{"formula": "Cu1 Mn1 Pt3", "sg": "No. 63", "xc": "r²SCAN", "maximum spin moment within an atomic sphere [μB]": 3.93}
{"formula": "BaZr2N3", "sg": "Immm", "xc": "r²SCAN", "Ba-5d N(E_F) per eV per Ba atom": 0.45, "Zr-4d N(E_F) per eV per Zr atom": 0.50, "N-2p N(E_F) per eV per N atom": 0.057}
{"formula": "Na1 O4 Rb1 Tc1", "sg": "No. 82", "xc": "HSE", "calculated energy gap [eV]": 1.63}
{"formula": "Co8 Ga1 Mn4 Si3", "sg": "No. 166", "xc": "r²SCAN", "number of electrons in occupied 4p states per Ga atom": 2.7, "E_F-referenced center of mass of the occupied Ga 4p partial DOS [eV]": -3.87, "number of electrons in occupied 3p states per Si atom": 3.2, "E_F-referenced center of mass of the occupied Si 3p partial DOS [eV]": -4.69}
{"formula": "As4 Be3 K2 Si1", "sg": "No. 21", "xc": "r²SCAN", "number of electrons in occupied 3p states per K atom": 6.0, "occupied K 3p band center relative to the valence band maximum [eV]": -14.84, "number of electrons in occupied 3p states per Si atom": 2.3, "number of electrons in occupied 4s states per As atom": 1.5, "occupied As 4s band center relative to the valence band maximum [eV]": -10.34, "number of electrons in occupied 4p states per As atom": 3.8}
{"formula": "Hf1 Ni1 O6 Te1", "sg": "No. 163", "xc": "r²SCAN+U", "E_hull [meV per atom]": 129, "density ρ [g cm⁻³]": 7.30, "DFT+SOC formation energy [eV atom⁻¹]": -1.975}
{"formula": "Al8 Ni4 Sr1", "sg": "No. 139", "xc": "r²SCAN", "optical dielectric constant (real part, 633 nm)": 2.9, "optical dielectric constant (imaginary part, 633 nm)": 14}
{"formula": "As1 Bi1 Mg2 Rb2", "sg": "No. 99", "xc": "r²SCAN+rVV10", "hole effective mass in the ab plane [mₑ]": 0.39, "hole effective mass along c [mₑ]": 6.5}
{"formula": "Na3Ca2RhO6", "sg": "C2/m", "xc": "r²SCAN", "average electron effective mass [mₑ]": 13.00}
{"formula": "Cl2 Co5 O12 Te4", "sg": "No. 15", "xc": "HSE", "calculated energy gap [eV]": 4.08}
{"formula": "gamma-calcium metaphosphate", "xc": "r²SCAN", "elastic constant C44 [GPa]": 38.9, "elastic constant C55 [GPa]": 39.0, "elastic constant C66 [GPa]": 35.6, "elastic constant C15 [GPa]": 6.2, "elastic constant C25 [GPa]": 2.1, "elastic constant C35 [GPa]": 13.4}
{"formula": "I6 In2 Na1 U1", "sg": "No. 146", "xc": "r²SCAN+U", "calculated direct band gap [eV]": 2.37, "calculated band-gap energy (incl. SOC) [eV]": 2.06}